DFT results

Task: estimate the HSE06 hybrid DFT result for RbGaH2 in Cmcm.
Answer: net magnetic moment μ 0.00 μ_B/atom